First-principles data

Crystal  Space group  Case  Method  DOS within ~0.2 eV of E_F [states/eV per atom]
La4CoAg2  C2/m, monoclinic  at a pressure of 2 GPa  GGA-PBEsol  0.954